First-principles data

Within SevenNet-0 (machine-learned potential), Mn2DyGeSi (I4mm, tetragonal) is found to have a formation enthalpy of -0.59 eV per atom.

Li6NCl3 (P-3m1, trigonal) was studied in DFT (PBEsol), where its formation enthalpy equals -1.31 eV per atom.

Within DFT-LDA, WZrS4 (P-6m2, hexagonal) (remark: doubtful: it includes the strain energy of another functional's geometry) is found to have a formation enthalpy of -1.19 eV per atom.

Within OFR2, ordered Cd0.75Mg0.25Se0.25Te0.75 (Pmm2, orthorhombic) is found to have a formation enthalpy of -0.63 eV per atom.

B3AlPSb3 (R3m, rhombohedral) was studied in PET-OMAD-S (machine-learned potential), where its formation enthalpy equals 0.34 eV per atom.

ZrSi2CGe2 (Imm2) was studied in rev-vdW-DF2 (remark: doubtful: it includes the strain energy of another functional's geometry), where its formation enthalpy equals 0.11 eV per atom.

Within DFT (r2SCAN), Au8OF6 (R-3, rhombohedral) is found to have a formation enthalpy of -0.40 eV per atom.

Within DFT (PBEsol), Sr2CN2ClBr (Cm) is found to have a formation enthalpy of -1.58 eV per atom.

CaS2 (Cmcm) was studied in WC, where its formation enthalpy equals -1.32 eV per atom.

Within DFT (r2SCAN), SnPtZr (P-62m, hexagonal) is found to have a formation enthalpy of -0.89 eV per atom.

Within hybrid DFT (HSE06), Ni3Mg2Si (R-3m, rhombohedral) is found to have a formation enthalpy of -0.47 eV per atom.

Within DFT (PBEsol), InAu2PdSb (P3m1, trigonal) is found to have a formation enthalpy of -0.14 eV per atom.